Simulation summary

Crystal	Symmetry	Method	Result
LiCrAsO	Pmma	DFT-r2SCAN	field gradient Vzz (Li) -0.33 ×10²¹ V/m²; field gradient's asymmetry (Li) 0.87; quadrupole coupling size (Li) 0.317 MHz; highest NQR line (Li) 0.178 MHz; field gradient Vzz (Cr) -9.02 ×10²¹ V/m²; field gradient's asymmetry (Cr) 0.11
BaNbSbO6	P-31c	DFT-r2SCAN	hole mass (in the ab plane) 2.6 m_e; hole mass (along c) 2.0 m_e
rhombohedral Li₄Tb₃BiSe₈	No. 166	DFT-r2SCAN	hole mass (in the ab plane) 0.65 m_e; hole mass (along c) 0.87 m_e
hexagonal Cs₄Li₂BiSb	No. 187	r2SCAN shifted to the HSE06 gap + spin-orbit coupling	refractive index at 589 nm (across c) 2.70; refractive index at 589 nm (along c) 3.01
tetragonal SmCuOTe	No. 129	DFT-r2SCAN	energy of formation -2.0 eV/atom
NaCuTiSeS2	Cmcm	DFT-r2SCAN	field gradient Vzz (Se) 1.71 ×10²¹ V/m²; field gradient's asymmetry (Se) 0.06; field gradient Vzz (S) 2.55 ×10²¹ V/m²; field gradient's asymmetry (S) 0.96; quadrupole coupling size (S) 4.28 MHz; highest NQR line (S) 2.45 MHz
LaRu2SbN	Cmcm	DFT-r2SCAN	shear modulus 57.0 GPa; Young's modulus 152 GPa; Poisson ratio 0.33; density 8.78 g/cm³; hydrostatic bulk modulus 148 GPa; universal anisotropy index 0.21
monoclinic BaNiAtO₆	No. 5	r2SCAN+U shifted to the HSE06 gap	calculated onset above band gap 0.00 eV; onset of direct absorption at 10 per μm 3.20 eV; direct absorption at 589 nm 0.00 per μm; efficiency of an ideal solar cell 0.5 μm thick by direct absorption 15.8 %